When triclinic Ga₂EuH₈ [P-1, triclinic] is calculated with r2SCAN+U, with Eu²⁺ and U = 5 eV, the position of the lowest empty 4f level by r2SCAN+U is 11.4 eV and the position of the highest filled 4f level by r2SCAN+U is 0.9 eV.